{"compound": "YSc3Ag6", "space_group": "Amm2, no. 38", "method": "AM05", "remark": "doubtful: it includes the strain energy of another functional's geometry", "ΔH_mix relative to Sc2Ag3 (I4/mmm) and Y2Ag3 (I4/mmm) [meV atom⁻¹]": 10.73}